Relaxed structures from a DFT study of SiH2Cl adsorbed on Si-terminated tetragonal WSi2(112) precovered with 8.0 Cl per nm²

They can include metastable forms and reference structures, such as a clean host or a free molecule. Learned potentials proposed many of the starting structures, and made any amorphous part.

A slab (Cl11H2Si61W24), relaxed in rev-vdW-DF2 with the first 48 atoms held:
98
Lattice="12.8777 0 0 -3.2607 9.6582 0 0 0 25" pbc="T T F"
Si 3.079 3.092 6
Si 9.518 3.092 6
Si -0.154 6.311 6
Si 6.285 6.311 6
Si 3.051 9.531 6
Si 9.49 9.531 6
Si 5.51 2.3 6.67
Si 11.949 2.3 6.67
Si 2.276 5.519 6.67
Si 8.715 5.519 6.67
Si -0.957 8.739 6.67
Si 5.482 8.739 6.67
W 1.479 1.485 7.322
W 7.918 1.485 7.322
W 4.685 4.705 7.322
W 11.124 4.705 7.322
W 1.451 7.924 7.322
W 7.89 7.924 7.322
Si 3.887 0.671 7.973
Si 10.326 0.671 7.973
Si 0.654 3.89 7.973
Si 7.093 3.89 7.973
Si 3.86 7.109 7.973
Si 10.299 7.109 7.973
Si 3.085 3.098 8.643
Si 9.524 3.098 8.643
Si -0.148 6.317 8.643
Si 6.29 6.317 8.643
Si 3.057 9.537 8.643
Si 9.496 9.537 8.643
W 5.493 2.283 9.294
W 11.932 2.283 9.294
W 2.26 5.503 9.294
W 8.699 5.503 9.294
W -0.973 8.722 9.294
W 5.465 8.722 9.294
Si 1.462 1.468 9.946
Si 7.901 1.468 9.946
Si 4.668 4.688 9.946
Si 11.107 4.688 9.946
Si 1.435 7.907 9.946
Si 7.874 7.907 9.946
Si 3.893 0.676 10.616
Si 10.332 0.676 10.616
Si 0.66 3.896 10.616
Si 7.099 3.896 10.616
Si 3.866 7.115 10.616
Si 10.304 7.115 10.616
W 9.5 3.085 11.233
W 3.043 9.529 11.244
W 9.483 9.534 11.241
W 3.089 3.088 11.255
W -0.14 6.323 11.314
W 6.283 6.307 11.268
Si 8.728 5.505 11.879
Si -0.94 8.751 11.886
Si 5.48 8.764 11.88
Si 5.509 2.273 12.017
Si 11.921 2.304 11.995
Si 2.247 5.502 12.004
Si 4.746 4.666 12.595
Si 1.442 1.472 12.699
Si 1.458 7.917 12.745
Si 7.883 1.476 12.774
Si 11.072 4.665 12.815
Si 7.869 7.91 12.781
W 3.918 7.14 13.135
W 10.306 7.149 13.12
W 3.893 0.707 13.212
W 10.33 0.683 13.197
W 0.652 3.876 13.161
W 7.151 3.933 13.19
Si 3.011 3.099 13.834
Si 9.502 3.095 13.827
Si 6.266 6.306 13.837
Si 3.036 9.486 13.834
Si 9.447 9.525 13.813
Si -0.316 6.276 13.894
Si 8.72 5.701 14.499
Si 5.462 8.848 14.508
Si -1.121 8.962 14.486
Si 3.54 5.313 14.769
Cl -0.084 2.924 15.392
Cl 6.338 2.991 15.425
Si 4.615 1.438 15.476
Si 11.031 1.427 15.466
H 1.935 5.148 15.815
Si 0.873 6.243 15.949
H 1.608 7.473 16.331
Cl 4.479 5.391 16.633
Cl 8.618 5.762 16.576
Cl -1.138 8.723 16.566
Cl 5.438 8.659 16.577
Cl 3.246 2.344 16.81
Cl 9.771 2.528 16.753
Cl 5.603 0.241 16.896
Cl 11.916 0.156 16.871
Cl -0.309 5.562 17.488

A slab (Cl11H2Si61W24), relaxed in rev-vdW-DF2 with the first 48 atoms held:
98
Lattice="12.8777 0 0 -3.2607 9.6582 0 0 0 25" pbc="T T F"
Si 3.079 3.092 6
Si 9.518 3.092 6
Si -0.154 6.311 6
Si 6.285 6.311 6
Si 3.051 9.531 6
Si 9.49 9.531 6
Si 5.51 2.3 6.67
Si 11.949 2.3 6.67
Si 2.276 5.519 6.67
Si 8.715 5.519 6.67
Si -0.957 8.739 6.67
Si 5.482 8.739 6.67
W 1.479 1.485 7.322
W 7.918 1.485 7.322
W 4.685 4.705 7.322
W 11.124 4.705 7.322
W 1.451 7.924 7.322
W 7.89 7.924 7.322
Si 3.887 0.671 7.973
Si 10.326 0.671 7.973
Si 0.654 3.89 7.973
Si 7.093 3.89 7.973
Si 3.86 7.109 7.973
Si 10.299 7.109 7.973
Si 3.085 3.098 8.643
Si 9.524 3.098 8.643
Si -0.148 6.317 8.643
Si 6.29 6.317 8.643
Si 3.057 9.537 8.643
Si 9.496 9.537 8.643
W 5.493 2.283 9.294
W 11.932 2.283 9.294
W 2.26 5.503 9.294
W 8.699 5.503 9.294
W -0.973 8.722 9.294
W 5.465 8.722 9.294
Si 1.462 1.468 9.946
Si 7.901 1.468 9.946
Si 4.668 4.688 9.946
Si 11.107 4.688 9.946
Si 1.435 7.907 9.946
Si 7.874 7.907 9.946
Si 3.893 0.676 10.616
Si 10.332 0.676 10.616
Si 0.66 3.896 10.616
Si 7.099 3.896 10.616
Si 3.866 7.115 10.616
Si 10.304 7.115 10.616
W 3.075 3.085 11.243
W 6.265 6.312 11.242
W 3.037 9.522 11.238
W 9.523 3.081 11.284
W -0.14 6.316 11.299
W 9.477 9.525 11.266
Si 5.523 2.292 11.864
Si 2.253 5.534 11.901
Si 8.707 5.529 11.868
Si 11.937 2.277 12.034
Si -0.962 8.732 12.028
Si 5.448 8.717 12.007
Si 1.467 1.485 12.705
Si 11.107 4.665 12.664
Si 1.453 7.948 12.683
Si 7.86 7.928 12.732
Si 7.9 1.463 12.765
Si 4.67 4.664 12.77
W 7.09 3.928 13.12
W 10.301 7.101 13.146
W 3.956 0.734 13.166
W 10.331 0.679 13.24
W 0.725 3.97 13.172
W 3.863 7.104 13.211
Si 3.099 3.021 13.784
Si 9.383 3.216 13.846
Si 6.266 6.292 13.819
Si 3.054 9.508 13.813
Si 9.448 9.612 13.843
Si -0.394 6.104 14.016
Si 5.707 2.285 14.474
Si 2.589 5.314 14.499
Si 8.606 5.755 14.5
Si 11.05 2.167 15.104
Si -1.974 8.306 15.208
Cl 3.076 0.009 15.42
Cl 6.142 9.323 15.438
Cl 0.069 3.124 15.471
Si 4.526 7.747 15.506
Cl -0.106 6.526 16.139
Cl 5.601 2.377 16.549
Cl 2.683 4.859 16.552
Cl 8.75 5.478 16.568
Cl 3.174 8.667 16.825
Cl 5.564 6.522 16.861
Cl 10.473 2.146 17.094
H 8.518 8.557 17.27
Si -2.89 8.789 17.334
H 0.677 0.56 17.629
Cl -2.061 7.651 18.843

A slab (Cl11H2Si61W24), relaxed in rev-vdW-DF2 with the first 48 atoms held:
98
Lattice="12.8777 0 0 -3.2607 9.6582 0 0 0 25" pbc="T T F"
Si 3.079 3.092 6
Si 9.518 3.092 6
Si -0.154 6.311 6
Si 6.285 6.311 6
Si 3.051 9.531 6
Si 9.49 9.531 6
Si 5.51 2.3 6.67
Si 11.949 2.3 6.67
Si 2.276 5.519 6.67
Si 8.715 5.519 6.67
Si -0.957 8.739 6.67
Si 5.482 8.739 6.67
W 1.479 1.485 7.322
W 7.918 1.485 7.322
W 4.685 4.705 7.322
W 11.124 4.705 7.322
W 1.451 7.924 7.322
W 7.89 7.924 7.322
Si 3.887 0.671 7.973
Si 10.326 0.671 7.973
Si 0.654 3.89 7.973
Si 7.093 3.89 7.973
Si 3.86 7.109 7.973
Si 10.299 7.109 7.973
Si 3.085 3.098 8.643
Si 9.524 3.098 8.643
Si -0.148 6.317 8.643
Si 6.29 6.317 8.643
Si 3.057 9.537 8.643
Si 9.496 9.537 8.643
W 5.493 2.283 9.294
W 11.932 2.283 9.294
W 2.26 5.503 9.294
W 8.699 5.503 9.294
W -0.973 8.722 9.294
W 5.465 8.722 9.294
Si 1.462 1.468 9.946
Si 7.901 1.468 9.946
Si 4.668 4.688 9.946
Si 11.107 4.688 9.946
Si 1.435 7.907 9.946
Si 7.874 7.907 9.946
Si 3.893 0.676 10.616
Si 10.332 0.676 10.616
Si 0.66 3.896 10.616
Si 7.099 3.896 10.616
Si 3.866 7.115 10.616
Si 10.304 7.115 10.616
W 3.068 3.086 11.215
W 9.498 3.094 11.227
W 9.494 9.533 11.232
W -0.143 6.315 11.265
W 6.273 6.313 11.254
W 3.056 9.517 11.258
Si 2.291 5.501 11.906
Si 8.714 5.527 11.875
Si 5.499 8.724 11.909
Si -0.95 8.755 11.879
Si 5.485 2.302 12.005
Si 11.929 2.312 11.991
Si 1.456 1.495 12.741
Si 7.881 1.496 12.738
Si 4.66 4.656 12.732
Si 11.099 4.673 12.798
Si 1.436 7.903 12.762
Si 7.849 7.925 12.854
W 10.313 7.152 13.126
W 3.904 0.694 13.198
W 10.356 0.722 13.18
W 0.689 3.929 13.164
W 7.151 3.931 13.174
W 3.87 7.125 13.237
Si 9.514 3.123 13.82
Si 3.066 3.158 13.8
Si 9.475 9.523 13.804
Si -0.273 6.31 13.861
Si 6.332 6.256 13.864
Si 2.985 9.509 13.85
Si 8.763 5.656 14.488
Si 2.022 5.759 14.504
Si -1.03 8.92 14.503
Si 5.293 9.237 14.506
Si 4.594 1.547 15.437
Si 11.099 1.479 15.436
Cl -0.047 2.956 15.398
Cl 6.313 3.077 15.429
Cl 4.88 6.185 15.566
Cl 8.642 5.783 16.563
Cl -1.092 8.742 16.569
Cl 5.31 9.14 16.583
Cl 3.245 2.61 16.691
Cl 9.883 2.654 16.716
Cl 11.928 0.176 16.85
Cl 5.441 0.365 16.936
Si 1.899 6.004 16.878
H 2.196 7.427 17.179
Cl -0.056 5.606 17.452
H 2.785 5.112 17.667

A slab (Cl10Si60W24), relaxed in rev-vdW-DF2 with the first 48 atoms held:
94
Lattice="12.8777 0 0 -3.2607 9.6582 0 0 0 25" pbc="T T F"
Si 3.079 3.092 6
Si 9.518 3.092 6
Si -0.154 6.311 6
Si 6.285 6.311 6
Si 3.051 9.531 6
Si 9.49 9.531 6
Si 5.51 2.3 6.67
Si 11.949 2.3 6.67
Si 2.276 5.519 6.67
Si 8.715 5.519 6.67
Si -0.957 8.739 6.67
Si 5.482 8.739 6.67
W 1.479 1.485 7.322
W 7.918 1.485 7.322
W 4.685 4.705 7.322
W 11.124 4.705 7.322
W 1.451 7.924 7.322
W 7.89 7.924 7.322
Si 3.887 0.671 7.973
Si 10.326 0.671 7.973
Si 0.654 3.89 7.973
Si 7.093 3.89 7.973
Si 3.86 7.109 7.973
Si 10.299 7.109 7.973
Si 3.085 3.098 8.643
Si 9.524 3.098 8.643
Si -0.148 6.317 8.643
Si 6.29 6.317 8.643
Si 3.057 9.537 8.643
Si 9.496 9.537 8.643
W 5.493 2.283 9.294
W 11.932 2.283 9.294
W 2.26 5.503 9.294
W 8.699 5.503 9.294
W -0.973 8.722 9.294
W 5.465 8.722 9.294
Si 1.462 1.468 9.946
Si 7.901 1.468 9.946
Si 4.668 4.688 9.946
Si 11.107 4.688 9.946
Si 1.435 7.907 9.946
Si 7.874 7.907 9.946
Si 3.893 0.676 10.616
Si 10.332 0.676 10.616
Si 0.66 3.896 10.616
Si 7.099 3.896 10.616
Si 3.866 7.115 10.616
Si 10.304 7.115 10.616
W 3.076 3.085 11.238
W 6.263 6.311 11.242
W 3.036 9.522 11.239
W 9.475 9.525 11.247
W 9.523 3.08 11.284
W -0.137 6.32 11.3
Si 5.523 2.291 11.864
Si 2.256 5.535 11.901
Si 8.709 5.529 11.87
Si 11.941 2.278 12.035
Si -0.971 8.734 12.035
Si 5.449 8.718 12.011
Si 1.449 1.484 12.728
Si 11.113 4.671 12.675
Si 7.872 7.932 12.723
Si 1.456 7.954 12.679
Si 7.907 1.46 12.77
Si 4.666 4.661 12.771
W 7.094 3.923 13.117
W 10.288 7.108 13.136
W 3.952 0.735 13.18
W 10.342 0.675 13.235
W 0.724 3.983 13.173
W 3.865 7.102 13.213
Si 3.09 3.019 13.776
Si 9.393 3.209 13.848
Si 6.264 6.285 13.811
Si 3.045 9.503 13.82
Si 9.492 9.587 13.849
Si -0.393 6.154 14.019
Si 5.702 2.295 14.477
Si 2.575 5.324 14.51
Si 8.602 5.738 14.502
Si 11.072 2.14 15.11
Cl 3.061 0.054 15.393
Si -2.08 8.231 15.387
Cl 6.191 9.289 15.429
Cl 0.057 3.152 15.472
Si 4.541 7.748 15.505
Cl 0.149 6.592 16.071
Cl 5.636 2.389 16.548
Cl 2.779 4.75 16.529
Cl 8.738 5.504 16.572
Cl 3.205 8.697 16.818
Cl 5.56 6.518 16.864
Cl 10.479 2.125 17.092
